Relaxed structures from a DFT study of interstitial H near the interface of Si3N4 on Si(111)

They can include metastable forms and reference structures, such as a clean host or a free molecule. Learned potentials proposed many of the starting structures, and made any amorphous part.

A periodic cell (H26N83Si172, charge -1), relaxed in r2SCAN:
281
Lattice="11.5491 0 0 0 13.3358 0 -0.9832 0.6514 26.3475" pbc="T T T"
Si 11.121 6.401 0.375
Si 7.448 6.512 0.422
Si 1.626 3.38 0.498
Si 3.608 6.954 0.556
Si 11.234 0.327 0.745
Si 5.276 3.654 0.709
Si 5.725 10.205 0.724
Si 1.883 10.304 0.662
Si 3.532 0.241 0.788
H 11.132 7.944 0.778
Si 9.311 3.328 1.001
Si 9.327 10.357 0.972
Si 7.464 0.212 1.165
Si 1.68 5.666 1.175
Si 7.54 8.861 1.365
Si 5.457 5.814 1.512
Si 3.717 9.124 1.453
Si 1.615 12.472 1.51
Si 3.517 2.422 1.578
Si 7.223 2.484 1.609
Si 9.289 5.588 1.569
Si 11.427 9.499 1.557
Si 5.475 12.403 1.554
Si 11.33 2.427 1.717
Si 9.422 12.506 1.843
Si 1.679 5.72 3.657
Si 7.479 9.01 3.778
Si 3.655 9.086 3.811
Si 3.572 2.422 3.919
Si 7.39 2.459 3.946
Si 9.38 5.745 3.906
Si 5.532 5.787 3.876
Si 11.366 9.137 3.863
Si 1.646 12.429 3.88
Si 5.494 12.432 3.894
Si 11.317 2.405 4.027
Si 9.424 12.441 4.116
Si 1.723 7.928 4.537
Si 3.588 4.657 4.616
Si 11.334 4.654 4.641
Si 9.428 7.98 4.614
Si 3.587 11.298 4.614
Si 7.433 11.273 4.6
Si 1.691 1.29 4.75
Si 5.498 1.312 4.707
Si 7.443 4.669 4.694
Si 5.551 7.991 4.661
Si 9.338 1.351 4.756
Si 11.339 11.299 4.76
Si 1.716 7.934 6.929
Si -0.236 4.637 7.009
Si 3.608 4.631 7.008
Si 7.461 4.649 7.041
Si 5.538 7.984 7.018
Si 9.399 7.968 6.979
Si 3.608 11.299 6.956
Si 7.428 11.298 6.973
Si 1.696 1.305 7.095
Si 5.527 1.31 7.055
Si 9.352 1.319 7.104
Si -0.218 11.333 7.081
Si -0.214 6.852 7.748
Si 1.707 10.171 7.72
Si 9.369 10.199 7.712
Si 1.674 3.541 7.842
Si 5.551 3.537 7.846
Si 3.628 6.835 7.794
Si 7.457 6.87 7.784
Si 5.515 10.207 7.796
Si 3.625 13.491 7.794
Si -0.244 0.233 7.873
Si 9.375 3.533 7.86
Si 7.423 13.511 7.861
Si 1.709 10.191 10.041
Si 9.366 10.191 10.034
Si -0.213 6.83 10.098
Si 7.436 6.843 10.134
Si 3.646 13.475 10.127
Si 1.664 3.536 10.22
Si 5.586 3.523 10.234
Si 9.362 3.496 10.237
Si 3.648 6.798 10.164
Si 5.513 10.2 10.159
Si -0.24 13.58 10.231
Si 7.416 13.496 10.256
Si -0.235 9.088 10.71
Si 3.628 2.371 10.822
Si 3.577 9.035 10.836
Si 7.461 9.077 10.838
Si 9.374 5.753 10.869
Si 1.707 12.406 10.873
Si 9.388 12.379 10.881
Si 1.703 5.769 11.004
Si -0.264 2.467 11.125
Si 5.568 5.732 11.101
Si 5.488 12.371 11.109
Si 7.461 2.36 11.156
Si -0.263 9.079 12.998
Si 3.614 2.348 13.118
Si 3.491 9.043 13.148
Si 9.37 5.806 13.188
Si 7.41 9.08 13.156
Si 9.395 12.343 13.202
Si 1.685 12.448 13.209
Si 1.787 5.804 13.395
Si 5.607 5.73 13.548
Si 7.481 2.306 13.636
Si -0.287 2.576 13.556
Si 5.415 12.315 13.55
Si 9.377 8.047 13.872
Si -0.186 11.249 13.885
Si 1.671 1.361 14.02
Si 5.447 8.085 13.999
Si 7.464 11.245 14.022
Si 3.652 4.474 14.081
Si 1.541 8.058 14.073
Si -0.24 5.03 14.203
Si 3.399 11.119 14.174
Si 9.547 1.062 14.293
Si 5.322 1.208 14.328
Si 7.648 4.654 14.335
H 7.651 11.039 15.492
N 9.691 8.22 15.592
N 5.393 8.684 15.626
N 0.159 11.215 15.628
N 1.951 1.442 15.733
N 3.534 3.865 15.684
H 7.1 2.123 15.782
N -0.534 5.862 15.826
N 1.047 8.422 15.801
N 3.007 10.447 15.818
N 9.857 13.573 15.856
N 8.103 4.798 16.036
H 9.381 9.112 15.969
N 4.778 1.219 16.062
H 6.145 8.339 16.221
Si 3.341 2.228 16.304
Si -0.415 7.607 16.312
Si 1.336 10.098 16.324
H 1.541 0.755 16.37
Si 9.73 4.992 16.639
Si 4.306 9.558 16.625
H -0.296 3.148 16.652
Si -0.576 12.386 16.66
N 7.16 2.229 16.795
N 10.282 3.367 16.844
Si 8.768 13.339 17.188
Si 7.11 3.922 17.251
Si 4.031 4.378 17.269
N 7.046 12.991 17.259
Si 5.945 1.133 17.365
N 5.637 4.599 17.499
H 3.228 7.615 17.504
H 8.198 7.832 17.532
H 3.514 12.414 17.584
H 1.999 5.414 17.656
N 5.222 10.554 17.676
N 9.676 11.886 17.66
N 0.654 13.041 17.739
N 3.661 8.491 17.79
N 3.255 2.857 17.885
N 2.939 5.515 18.024
N 10.848 8.139 18.047
N 0.998 10.386 18.027
Si 6.616 11.485 18.032
H 0.319 0.546 18.204
N 9.591 5.782 18.167
Si 9.648 2.69 18.274
N 9.385 1.018 18.426
Si 9.287 7.408 18.402
N 7.855 10.34 18.527
N 3.222 12.143 18.518
N 8.174 3.586 18.632
Si 1.556 11.92 18.72
H 10.095 5.348 18.932
N 5.131 1.411 19.008
Si 0.093 9.32 19.042
H 0.164 3.478 19.148
Si 9.251 11.192 19.135
Si 4.458 11.137 19.178
Si 4.441 8.357 19.297
Si 3.757 2.53 19.445
N -0.59 2.859 19.419
N 6.134 8.094 19.361
H 7.337 1.046 19.538
N 5.892 12.048 19.477
Si 3.079 5.552 19.735
Si 7.349 9.234 19.677
Si 8.696 0.642 19.938
H 1.647 1.666 19.92
N 8.483 7.755 19.993
N 10.35 10.136 20.009
N 3.714 7.098 20.142
Si 7.788 4.151 20.164
Si 5.582 13.563 20.165
N 4.061 4.133 20.259
N 6.606 5.391 20.279
N 4.133 9.792 20.263
N 8.601 12.304 20.312
N 1.187 8.977 20.357
N 2.44 1.948 20.491
N 1.525 6.079 20.517
Si 6.833 6.99 20.461
N 1.502 11.944 20.454
Si 2.204 7.66 20.824
H 9.085 7.854 20.818
N 9.286 4.483 20.919
Si 10.381 3.124 20.992
N 9.175 1.786 21.151
N 6.77 3.212 21.223
Si 5.502 4.387 21.213
N 7.204 9.915 21.213
N 4.372 12.932 21.263
Si 1.358 10.463 21.385
N 6.568 0.633 21.56
Si 2.77 12.488 21.627
Si 7.749 11.526 21.716
N 0.336 3.878 21.779
Si 10.214 10.075 21.791
Si 0.656 5.542 21.881
Si 7.611 1.935 21.968
Si 3.77 9.622 22.035
N 6.533 7.338 22.132
Si 2.07 1.937 22.209
N 2.744 10.91 22.342
N 2.733 8.228 22.37
Si 9.419 5.005 22.508
N 10.697 6.186 22.463
Si 6.606 8.956 22.548
N 0.148 10.4 22.533
N 9.125 11.142 22.607
Si 5.492 13.12 22.57
N 5.162 4.976 22.846
N 9.6 8.668 22.754
N 2.426 13.653 22.776
N 6.535 11.872 23.002
H 2.588 5.443 23.098
N 5.081 9.531 23.066
N 0.598 1.897 23.195
N 3.33 2.678 23.238
N 8.013 5.426 23.279
N 1.672 5.858 23.269
N 9.952 3.601 23.414
Si 6.442 6.088 23.366
Si 0.101 3.505 23.493
Si 10.484 7.432 23.617
N 7.816 1.867 23.66
Si 1.97 7.517 23.766
Si 8.909 9.895 23.802
Si 3.302 1.063 24.033
Si 4.384 3.844 23.994
N 4.967 13.894 24.006
N 0.419 8.168 24.126
N 7.288 9.516 24.083
Si 5.947 10.64 24.072
Si 0.182 9.91 24.202
Si 6.359 1.516 24.562
Si 9.123 2.633 24.586
N 5.603 2.979 24.847
Si 0.593 1.691 24.908
H 3.904 7.965 24.948
N 10.165 10.09 24.924
H 1.997 11.22 24.905
Si 8.324 5.615 24.962
N 9.695 6.717 25.039
N 6.732 6.427 25.121
N 0.642 3.473 25.164
H 6.277 3.649 25.213
N 2.959 7.654 25.157
H 4.956 12.249 25.218
H 3.353 5.561 25.3
N 1.13 10.833 25.259
N 2.177 0.991 25.391
N 10.353 1.452 25.352
N 3.869 4.693 25.379
H 10.117 10.964 25.428
N 5.067 11.246 25.376
N 8.5 3.975 25.592
H 7.662 13.329 25.641
N 7.06 0.772 25.88
H 8.238 11.359 25.862

A periodic cell (H26N83Si172, charge -1), relaxed in r2SCAN:
281
Lattice="11.5491 0 0 0 13.3358 0 -0.9832 0.6514 26.3475" pbc="T T T"
Si 11.138 6.694 0.43
Si 1.606 3.343 0.489
Si 7.435 6.487 0.465
Si 3.671 6.948 0.516
Si 1.686 5.672 0.642
Si 11.216 0.297 0.739
Si 5.262 3.597 0.713
Si 1.79 10.173 0.663
Si 5.693 10.208 0.728
Si 3.491 0.18 0.775
Si 9.328 10.22 0.942
Si 9.357 3.389 0.996
Si 7.493 0.189 1.157
Si 11.328 8.985 1.292
Si 7.476 8.842 1.395
Si 5.448 5.757 1.534
Si 3.693 9.095 1.467
Si 1.574 12.386 1.499
Si 3.479 2.373 1.59
Si 7.264 2.485 1.606
Si 9.351 5.667 1.594
Si 5.471 12.408 1.554
Si 11.324 2.396 1.731
Si 9.429 12.408 1.81
Si 1.676 5.686 3.615
Si 11.349 9.002 3.744
Si 3.623 9.04 3.83
Si 7.453 8.977 3.8
Si 3.557 2.409 3.935
Si 7.389 2.425 3.948
Si 5.499 5.736 3.902
Si 9.378 5.702 3.94
Si 1.633 12.396 3.873
Si 5.485 12.413 3.897
Si 11.308 2.402 4.043
Si 9.431 12.393 4.092
Si 1.699 7.857 4.566
Si 9.406 7.943 4.62
Si 7.424 11.248 4.605
Si 3.572 11.263 4.614
Si 1.671 1.261 4.748
Si 5.483 1.295 4.715
Si 3.529 4.644 4.661
Si 7.423 4.633 4.714
Si 11.363 4.651 4.678
Si 5.524 7.95 4.676
Si 11.337 11.204 4.693
Si 9.336 1.312 4.755
Si 1.7 7.922 6.946
Si 3.606 4.593 7.034
Si 11.284 4.599 7.032
Si 9.387 7.937 6.986
Si 5.518 7.95 7.031
Si -0.227 11.272 7.032
Si 3.594 11.276 6.96
Si 7.416 11.275 6.98
Si 1.681 1.275 7.094
Si 5.519 1.291 7.066
Si 9.338 1.285 7.105
Si 7.448 4.614 7.061
Si 1.694 10.148 7.737
Si 9.357 10.172 7.713
Si -0.227 6.822 7.764
Si 3.605 6.805 7.809
Si 7.441 6.84 7.794
Si 5.5 10.181 7.801
Si -0.26 13.514 7.846
Si 3.614 13.471 7.802
Si 1.658 3.515 7.855
Si 5.54 3.512 7.881
Si 9.357 3.497 7.886
Si 7.408 13.487 7.873
Si 9.356 10.175 10.036
Si -0.227 6.814 10.11
Si 7.423 6.826 10.143
Si 1.695 10.185 10.054
Si 3.637 13.462 10.135
Si 1.65 3.515 10.229
Si 3.633 6.782 10.175
Si 5.5 10.185 10.164
Si -0.252 13.55 10.217
Si 5.58 3.505 10.261
Si 9.344 3.471 10.257
Si 7.404 13.481 10.268
Si -0.247 9.074 10.718
Si 3.616 2.357 10.836
Si 3.562 9.022 10.841
Si 7.45 9.062 10.841
Si 9.361 5.735 10.88
Si 1.697 12.397 10.885
Si 9.376 12.362 10.887
Si 1.688 5.751 11.014
Si -0.275 2.441 11.124
Si 5.556 5.721 11.115
Si 5.477 12.357 11.119
Si 7.45 2.342 11.185
Si -0.272 9.079 13.004
Si 3.608 2.347 13.13
Si 9.361 5.805 13.198
Si 3.483 9.044 13.152
Si 7.404 9.08 13.158
Si 9.385 12.342 13.208
Si 1.677 12.453 13.217
Si 1.78 5.803 13.404
Si -0.293 2.57 13.557
Si 5.602 5.731 13.56
Si 5.407 12.316 13.559
Si 7.473 2.304 13.655
Si 9.37 8.047 13.878
Si -0.194 11.252 13.887
Si 1.666 1.364 14.034
Si 5.441 8.087 14.002
Si 7.456 11.243 14.029
Si 3.648 4.477 14.087
Si 1.534 8.06 14.077
Si -0.248 5.035 14.211
Si 3.393 11.122 14.173
Si 9.54 1.066 14.295
Si 5.318 1.21 14.34
Si 7.643 4.657 14.351
H 7.643 11.036 15.499
N 9.683 8.224 15.597
N 5.393 8.694 15.625
N 0.153 11.221 15.628
N 1.95 1.452 15.744
N 3.536 3.872 15.69
H 7.099 2.148 15.796
N -0.537 5.872 15.83
N 1.042 8.43 15.802
N 3.004 10.454 15.814
N 9.857 13.588 15.856
N 8.103 4.809 16.049
H 9.367 9.114 15.974
N 4.777 1.227 16.072
H 6.147 8.354 16.218
Si 3.341 2.238 16.314
Si -0.42 7.617 16.317
Si 1.334 10.106 16.323
H 1.532 0.775 16.388
Si 4.307 9.571 16.623
H -0.289 3.169 16.675
Si 9.73 5.006 16.652
Si -0.579 12.398 16.657
N 7.157 2.249 16.81
N 10.288 3.385 16.863
Si 8.772 13.364 17.193
Si 7.111 3.94 17.27
Si 4.031 4.392 17.275
N 7.051 13.012 17.258
Si 5.946 1.15 17.374
N 5.636 4.619 17.508
H 3.231 7.629 17.503
H 8.196 7.847 17.541
H 3.523 12.429 17.559
H 1.995 5.418 17.656
N 5.227 10.573 17.664
N 9.674 11.906 17.658
N 0.653 13.058 17.728
N 3.663 8.505 17.788
N 3.257 2.872 17.892
N 2.934 5.528 18.023
N 10.845 8.158 18.047
N 1.002 10.402 18.021
Si 6.62 11.503 18.026
H 0.309 0.554 18.203
N 9.593 5.802 18.176
Si 9.654 2.713 18.296
N 9.392 1.039 18.433
Si 9.286 7.427 18.411
N 7.855 10.356 18.524
N 3.228 12.162 18.494
N 8.177 3.607 18.649
Si 1.564 11.94 18.704
H 10.1 5.371 18.942
N 5.136 1.433 19.014
Si 0.092 9.342 19.038
Si 9.248 11.213 19.131
H 0.159 3.512 19.179
Si 4.461 11.158 19.164
Si 4.442 8.373 19.296
N -0.591 2.887 19.448
N 6.135 8.109 19.366
H 7.336 1.066 19.536
Si 3.759 2.548 19.453
N 5.893 12.069 19.469
Si 3.071 5.572 19.735
Si 7.348 9.252 19.676
Si 8.695 0.664 19.943
H 1.638 1.713 19.909
N 8.484 7.777 20.001
N 10.35 10.163 19.998
N 3.71 7.115 20.137
Si 7.797 4.177 20.183
Si 5.591 13.583 20.166
N 4.06 4.154 20.267
N 6.608 5.412 20.287
N 4.138 9.816 20.25
N 8.596 12.325 20.306
N 1.184 9.001 20.352
N 1.517 11.97 20.433
N 2.438 1.961 20.486
N 1.513 6.103 20.511
Si 6.832 7.011 20.472
Si 2.202 7.683 20.822
H 9.083 7.891 20.828
N 9.294 4.521 20.94
Si 10.381 3.148 21.026
N 9.17 1.809 21.157
N 6.774 3.236 21.235
Si 5.503 4.409 21.221
N 7.199 9.936 21.211
N 4.38 12.957 21.259
Si 1.37 10.492 21.367
N 6.577 0.65 21.564
Si 2.777 12.512 21.611
Si 7.742 11.549 21.712
N 0.363 3.899 21.799
Si 10.222 10.118 21.777
Si 0.691 5.564 21.911
Si 7.611 1.958 21.976
Si 3.779 9.651 22.022
N 6.526 7.354 22.142
Si 2.059 1.948 22.201
N 2.753 10.937 22.327
N 2.749 8.268 22.351
Si 9.434 5.035 22.533
N -0.815 6.186 22.547
Si 6.605 8.975 22.547
N 0.152 10.481 22.507
N 9.121 11.172 22.597
Si 5.493 13.139 22.571
N 9.622 8.703 22.728
N 2.429 13.667 22.763
N 5.171 4.989 22.862
H 2.706 5.58 22.965
N 6.536 11.894 23.008
N 5.085 9.558 23.063
N 0.576 1.875 23.172
N 3.318 2.686 23.241
N 1.773 5.903 23.228
N 8.047 5.498 23.31
N 9.953 3.593 23.389
Si 6.447 6.106 23.39
Si 0.104 3.488 23.494
Si 10.499 7.489 23.639
N 7.809 1.902 23.67
Si 2.006 7.56 23.766
Si 8.916 9.916 23.782
Si 3.295 1.068 24.026
Si 4.367 3.854 23.999
N 4.964 13.912 24.008
N 0.447 8.239 24.067
N 7.297 9.532 24.076
Si 5.954 10.656 24.075
Si 0.209 9.966 24.161
Si 6.352 1.536 24.564
Si 9.122 2.665 24.589
Si 0.574 1.661 24.887
N 5.599 2.999 24.857
H 3.942 8.125 24.886
N 10.186 10.162 24.889
Si 8.348 5.719 24.993
H 2.047 11.19 24.987
N 9.628 6.933 25.092
N 3.034 7.739 25.125
N 0.632 3.424 25.156
H 6.276 3.68 25.199
N 6.716 6.439 25.15
H 4.957 12.254 25.229
H 3.237 5.481 25.328
N 1.14 10.841 25.269
H 10.136 11.075 25.324
N 2.162 0.962 25.378
N 10.333 1.44 25.351
N 3.839 4.67 25.395
N 5.068 11.25 25.384
H 0.756 6.215 25.47
N 8.555 4.047 25.589
H 7.673 13.341 25.603
N 7.065 0.771 25.866
H 8.158 11.263 25.851

A periodic cell (H26N83Si172, net moment 1 μB), relaxed in r2SCAN:
281
Lattice="11.5491 0 0 0 13.3358 0 -0.9832 0.6514 26.3475" pbc="T T T"
Si 7.435 6.502 0.449
Si 11.13 6.697 0.442
Si 1.601 3.33 0.501
Si 3.667 6.964 0.546
Si 11.215 0.296 0.726
Si 5.271 3.606 0.696
Si 1.79 10.185 0.652
Si 5.699 10.218 0.715
Si 3.491 0.18 0.767
Si 1.67 5.693 0.926
Si 9.322 10.235 0.925
Si 9.342 3.39 0.995
Si 7.493 0.193 1.146
Si 11.321 9.002 1.262
Si 7.477 8.851 1.386
Si 5.454 5.763 1.526
Si 3.696 9.121 1.46
Si 1.572 12.395 1.494
Si 5.471 12.414 1.548
Si 3.494 2.376 1.575
Si 7.257 2.485 1.605
Si 9.334 5.669 1.59
Si 11.306 2.393 1.725
Si 9.427 12.415 1.805
Si 1.682 5.689 3.731
Si 11.33 9.016 3.718
Si 7.453 8.983 3.79
Si 3.643 9.059 3.818
Si 3.561 2.391 3.919
Si 7.389 2.424 3.943
Si 5.516 5.749 3.89
Si 9.36 5.717 3.929
Si 1.633 12.397 3.866
Si 5.489 12.414 3.889
Si 11.306 2.381 4.032
Si 9.428 12.392 4.085
Si 1.698 7.914 4.543
Si 9.403 7.952 4.62
Si 7.424 11.248 4.602
Si 3.575 11.275 4.614
Si 1.673 1.257 4.747
Si 5.489 1.29 4.713
Si 3.576 4.619 4.654
Si 7.424 4.63 4.714
Si 11.319 4.629 4.665
Si 5.529 7.956 4.677
Si 11.335 11.21 4.688
Si 9.329 1.306 4.753
Si 1.699 7.912 6.938
Si -0.256 4.603 7.03
Si 3.601 4.595 7.038
Si 9.384 7.94 6.984
Si 5.521 7.954 7.029
Si -0.229 11.269 7.027
Si 3.596 11.276 6.957
Si 7.416 11.275 6.977
Si 1.682 1.27 7.092
Si 5.518 1.288 7.063
Si 9.339 1.282 7.101
Si 7.448 4.617 7.058
Si 1.695 10.146 7.724
Si 9.356 10.173 7.714
Si -0.232 6.825 7.758
Si 3.609 6.808 7.804
Si 7.441 6.841 7.795
Si 5.501 10.184 7.801
Si -0.26 13.511 7.844
Si 3.615 13.469 7.803
Si 1.659 3.509 7.853
Si 5.541 3.509 7.873
Si 9.358 3.495 7.874
Si 7.408 13.485 7.871
Si 1.695 10.177 10.045
Si 9.355 10.175 10.036
Si -0.227 6.813 10.107
Si 7.422 6.827 10.143
Si 3.637 13.46 10.136
Si 1.651 3.514 10.228
Si 9.348 3.473 10.249
Si 3.633 6.782 10.173
Si 5.501 10.185 10.165
Si -0.252 13.547 10.214
Si 5.577 3.505 10.256
Si 7.404 13.48 10.265
Si -0.247 9.073 10.714
Si 3.616 2.355 10.833
Si 3.564 9.021 10.838
Si 7.45 9.062 10.841
Si 9.361 5.735 10.874
Si 1.697 12.392 10.878
Si 9.375 12.361 10.885
Si 1.688 5.751 11.011
Si -0.275 2.438 11.121
Si 5.555 5.72 11.112
Si 5.477 12.357 11.119
Si 7.45 2.343 11.175
Si -0.271 9.078 13.001
Si 3.608 2.348 13.128
Si 9.361 5.804 13.193
Si 3.482 9.043 13.15
Si 7.403 9.079 13.158
Si 9.385 12.341 13.206
Si 1.676 12.449 13.213
Si 1.781 5.803 13.4
Si 7.474 2.304 13.649
Si -0.293 2.57 13.554
Si 5.6 5.731 13.557
Si 5.407 12.315 13.559
Si 9.369 8.046 13.875
Si -0.195 11.25 13.885
Si 1.667 1.362 14.027
Si 5.439 8.086 14.001
Si 7.456 11.243 14.027
Si 3.647 4.477 14.085
Si 1.534 8.059 14.075
Si -0.247 5.034 14.204
Si 3.392 11.121 14.172
Si 9.54 1.065 14.292
Si 5.317 1.21 14.337
Si 7.641 4.656 14.344
H 7.644 11.035 15.496
N 9.684 8.223 15.593
N 5.391 8.691 15.624
N 0.153 11.22 15.625
N 1.95 1.45 15.737
N 3.531 3.875 15.688
H 7.098 2.148 15.79
N -0.538 5.871 15.821
N 1.042 8.429 15.798
N 3.004 10.453 15.813
N 9.855 13.585 15.852
N 8.098 4.811 16.041
H 9.368 9.113 15.97
N 4.776 1.229 16.068
H 6.143 8.347 16.218
Si 3.338 2.239 16.311
Si -0.419 7.615 16.313
Si 1.334 10.105 16.321
H 1.534 0.77 16.38
Si 9.727 5.006 16.64
Si 4.307 9.57 16.624
H -0.294 3.167 16.659
Si -0.578 12.397 16.654
N 7.157 2.249 16.803
N 10.282 3.383 16.846
Si 8.771 13.36 17.189
Si 7.107 3.94 17.263
Si 4.027 4.393 17.275
N 7.049 13.011 17.258
Si 5.946 1.15 17.37
N 5.632 4.618 17.506
H 3.228 7.629 17.506
H 8.192 7.845 17.535
H 3.522 12.431 17.567
H 1.992 5.424 17.664
N 5.226 10.571 17.667
N 9.675 11.905 17.657
N 0.655 13.056 17.726
N 3.662 8.505 17.789
N 3.255 2.872 17.89
N 2.932 5.527 18.032
N 10.846 8.155 18.045
N 1.001 10.4 18.021
Si 6.619 11.502 18.027
H 0.314 0.556 18.197
N 9.593 5.801 18.165
Si 9.651 2.713 18.281
N 9.392 1.039 18.427
Si 9.284 7.426 18.403
N 7.856 10.357 18.524
N 3.227 12.162 18.501
N 8.177 3.607 18.641
Si 1.562 11.938 18.704
H 10.133 5.382 18.915
N 5.136 1.432 19.011
Si 0.093 9.338 19.037
Si 9.25 11.212 19.13
H 0.165 3.51 19.155
Si 4.46 11.156 19.167
Si 4.441 8.373 19.297
Si 3.76 2.548 19.45
N -0.588 2.891 19.428
N 6.134 8.112 19.364
H 7.341 1.069 19.539
N 5.894 12.066 19.473
Si 3.075 5.57 19.742
Si 7.349 9.253 19.675
Si 8.701 0.664 19.938
H 1.639 1.708 19.911
N 8.483 7.776 19.995
N 10.351 10.158 20
N 3.712 7.116 20.144
Si 7.797 4.178 20.172
Si 5.59 13.582 20.163
N 4.063 4.152 20.268
N 6.609 5.412 20.284
N 4.135 9.814 20.256
N 8.601 12.326 20.305
N 1.187 8.998 20.353
N 1.513 11.967 20.437
N 2.437 1.966 20.487
N 1.522 6.101 20.531
Si 6.833 7.011 20.466
Si 2.205 7.682 20.827
H 9.087 7.882 20.818
N 9.292 4.518 20.936
Si 10.383 3.152 21.002
N 9.178 1.811 21.153
N 6.777 3.236 21.228
Si 5.507 4.408 21.215
N 7.204 9.936 21.212
N 4.378 12.957 21.26
Si 1.368 10.489 21.367
N 6.576 0.651 21.562
Si 2.775 12.511 21.612
Si 7.746 11.55 21.708
N 0.35 3.902 21.797
Si 10.219 10.11 21.777
Si 0.677 5.567 21.913
Si 7.615 1.958 21.966
Si 3.777 9.65 22.026
N 6.529 7.355 22.138
Si 2.063 1.952 22.201
N 2.75 10.935 22.331
N 2.742 8.261 22.366
Si 9.431 5.035 22.526
N -0.829 6.197 22.533
Si 6.607 8.975 22.544
N 0.153 10.454 22.512
N 9.125 11.172 22.597
Si 5.495 13.138 22.567
N 9.617 8.701 22.743
N 2.426 13.67 22.763
N 5.18 4.987 22.86
N 6.538 11.894 23.006
H 2.645 5.518 23.068
N 5.084 9.554 23.064
N 0.584 1.892 23.181
N 3.321 2.691 23.244
N 8.05 5.502 23.311
N 1.719 5.896 23.274
N 9.952 3.611 23.409
Si 6.451 6.11 23.381
Si 0.098 3.499 23.495
Si 10.491 7.483 23.642
N 7.809 1.907 23.664
Si 1.992 7.559 23.772
Si 8.913 9.922 23.784
Si 3.297 1.07 24.021
Si 4.38 3.855 23.994
N 4.964 13.91 24.006
N 0.436 8.222 24.11
N 7.295 9.533 24.079
Si 5.953 10.657 24.069
Si 0.203 9.957 24.168
Si 6.353 1.534 24.556
Si 9.117 2.667 24.586
Si 0.577 1.671 24.889
N 5.596 2.992 24.866
H 3.925 8.08 24.92
N 10.182 10.173 24.898
Si 8.348 5.709 24.992
H 2.043 11.199 24.968
N 6.722 6.447 25.146
N 9.656 6.9 25.109
N 0.63 3.444 25.168
H 6.277 3.671 25.203
N 3.006 7.71 25.15
H 4.949 12.259 25.213
N 10.336 1.446 25.346
H 3.336 5.557 25.312
N 1.142 10.841 25.263
H 10.139 11.102 25.299
N 2.162 0.969 25.377
N 3.858 4.692 25.384
N 5.066 11.257 25.376
N 8.54 4.042 25.593
H 7.67 13.336 25.597
H 0.868 6.086 25.741
H 8.147 11.28 25.837
N 7.07 0.773 25.86
